## Zr2GaSi2 [C2/c]
PET-OMat-S (machine-learned potential) results
remark: without LO-TO splitting
top optical phonon: 386 cm⁻¹

## ZnSb2Te [R3m, no. 160]
rev-vdW-DF2 results
remark: without LO-TO splitting
top optical phonon: 193 cm⁻¹

## HfSb2 (hafnium diantimonide) [P4/nmm, no. 129]
GGA-PBEsol results
remark: without LO-TO splitting
top optical phonon: 206 cm⁻¹

## Nb3Co [Pm-3n, no. 223]
GGA-PBEsol results
remark: without LO-TO splitting
top optical phonon: 321 cm⁻¹

## NaAlS2 [R-3m, no. 166]
MACE-MPA-0 (machine-learned potential) results
remark: without LO-TO splitting
top optical phonon: 394 cm⁻¹

## Ti2Sn [I4/mmm, no. 139]
GGA-PBEsol results
remark: without LO-TO splitting
top optical phonon: 264 cm⁻¹

## Al2Se5 [I4/m, no. 87], (001) in-plane biaxial strain of +0.5%
PBEsol+D3(BJ)-ATM results
remark: without LO-TO splitting
top optical phonon: 406 cm⁻¹

## SnPbSeTe [Pmm2]
r²SCAN results
remark: without LO-TO splitting
top optical phonon: 128 cm⁻¹

## ZnHg4Se5 [I-4, no. 82]
GGA-PBEsol results
remark: without LO-TO splitting
top optical phonon: 202 cm⁻¹

## In4Co4BiSb3 [P-43m, no. 215], +2% strain applied along the [110] axis
HSE06 results
remark: without LO-TO splitting
top optical phonon: 201 cm⁻¹

## D03 Cu3Al, -1% strain applied along the [001] axis
LDA results
remark: without LO-TO splitting
top optical phonon: 301 cm⁻¹

## Nb6AlBi [Pm-3, no. 200], same cell size and shape as Nb6InBi
GGA-PBEsol results
remark: without LO-TO splitting
top optical phonon: 256 cm⁻¹

## LaTaNbIr2 [I-4m2, no. 119]
HSE06 results
remark: without LO-TO splitting
top optical phonon: 235 cm⁻¹

## MgAg2SnTe4 [I-4, no. 82], uniaxial [100] strain of +2.4%, laterally clamped
HSE06 results
remark: without LO-TO splitting
top optical phonon: 238 cm⁻¹

## Pt9CdIn2 [P-3m1, no. 164]
MACE-MPA-0 (machine-learned potential) results
remark: without LO-TO splitting
top optical phonon: 171 cm⁻¹

## Sn7Ge [Cm, no. 8], pressurized to 6 GPa
r²SCAN results
remark: without LO-TO splitting
top optical phonon: 242 cm⁻¹